First-principles data

Formula  Space group  Functional  Computed smallest direct band-gap energy Eg,dir [eV]
rhombohedral Rb₄SrCl₆  R-3c  hybrid DFT (HSE06)  6.40